(211)-oriented ordered Sn0.25Ge0.5Si0.25 surface (space group I-42d) by PBEsol (remark: may be polar) -> surface energy 1.00 J/m²
Ti2GaN (space group P63/mmc) by r²SCAN -> density 5.78 g/cm³, energy above competing phases -41 meV/atom, cohesive energy 5.57 eV/atom, states at Fermi level 0.41 per eV per atom [experimental value: density 5.75 g/cm³ (hexagonal, from lattice parameters)]
BeZnTe2 (space group P-4m2) by r²SCAN with spin-orbit coupling -> split-off energy of the valence edge in r2SCAN 0.886 eV, spin splitting at the valence edge in r2SCAN 0.000 meV, linear coefficient of the valence edge's spin splitting in r2SCAN 0.03 eV Å, share of Rashba's pattern in the valence edge's spins in r2SCAN 0.00 %, spin splitting at the conduction edge in r2SCAN 0.000 meV
K2MgTe2 (space group Ibam) by r²SCAN -> electronic permittivity by r2SCAN 3.96
(111)-oriented CoNb4Si surface (space group P4/mcc), spin-restricted by r²SCAN -> surface energy 2.69 J/m²
CrOCl (space group Pmmn), (001) surface by r²SCAN+rVV10 -> ionization potential 6.40 eV
Pt3Sc2Si2 (space group Pbam) by r²SCAN -> shear modulus 98 GPa, Young's modulus 249 GPa
YFe4Ge2 (space group Pnnm), double counting: fixed, kelvin: 600 by r²SCAN+DMFT at 600 K with a fixed double counting -> magnetic ions' share of the states at the poorer edge of the gap by DMFT, taken as 0 if there is no gap or a wide band sets it 0.00 %